First-principles data

The bound F–vacancy pair, with the vacancy on the Si site, in Ni3Si (Pm-3m) (F next to 12 Ni) was studied in PBEsol on rescaled r2SCAN geometries (remark: not checked against measurements; it has a very soft mode at the vacancy, so its vibrations are rough), where its binding energy of interstitial F to the vacancy (positive if they attract, with zero-point energy from r2SCAN) equals 3.01 eV.

Within r2SCAN+rVV10 on rescaled r2SCAN geometries, the bound F–vacancy pair, with the vacancy on the Ru site, in Ru2Al3 (I4/mmm) (F next to 5 Al) (remark: not checked against measurements) is found to have a binding energy of interstitial F to the vacancy (positive if they attract, without zero-point energy) of 3.18 eV and a binding energy of interstitial F to the vacancy (positive if they attract, with zero-point energy from r2SCAN) of 3.19 eV.

The bound F–vacancy pair, with the vacancy on the Si site, in Ni2Si (Pnma) (F next to 10 Ni) was studied in r2SCAN meta-GGA (remark: not checked against measurements), where its binding energy of interstitial F to the vacancy (positive if they attract, without zero-point energy) equals 2.08 eV and its binding energy of interstitial F to the vacancy (positive if they attract, with zero-point energy) equals 2.11 eV.

Vacancy-trapped fluorine in W (Pm-3n) (the lowest of the inequivalent W sites, F next to 3 W) was studied in r2SCAN+rVV10 on rescaled r2SCAN geometries (remark: not checked against measurements), where its binding energy of interstitial F to the vacancy (positive if they attract, without zero-point energy) equals 3.41 eV and its binding energy of interstitial F to the vacancy (positive if they attract, with zero-point energy from r2SCAN) equals 3.42 eV.

Within r2SCAN+rVV10 on rescaled r2SCAN geometries, the bound F–vacancy pair, with the vacancy on the Al site, in IrAl (Pm-3m) (F next to 8 Ir and 6 Al) (remark: not checked against measurements; the real crystal is probably full of vacancies, unlike this ideal one) is found to have a binding energy of interstitial F to the vacancy (positive if they attract, without zero-point energy) of 2.00 eV and a binding energy of interstitial F to the vacancy (positive if they attract, with zero-point energy from r2SCAN) of 2.04 eV.

The bound F–vacancy pair, with the vacancy on the W site, in WN (Pm-3m) (F next to 3 W, host N displaced off the lattice sites) was studied in r2SCAN meta-GGA (remark: not checked against measurements; the lowest interstitial has a host atom off its site, which may take a high barrier to reach; in the undisturbed crystal it would dissolve less, bind to vacancies much more strongly and perhaps move faster), where its binding energy of interstitial F to the vacancy (positive if they attract, without zero-point energy) equals 3.34 eV and its binding energy of interstitial F to the vacancy (positive if they attract, with zero-point energy) equals 3.34 eV.

The bound F–vacancy pair, with the vacancy on the Si site, in TaSi2 (P6222) (F next to 1 Si and 1 Ta) was studied in RPBE on rescaled r2SCAN geometries (remark: not checked against measurements), where its binding energy of interstitial F to the vacancy (positive if they attract, without zero-point energy) equals 2.62 eV and its binding energy of interstitial F to the vacancy (positive if they attract, with zero-point energy from r2SCAN) equals 2.65 eV.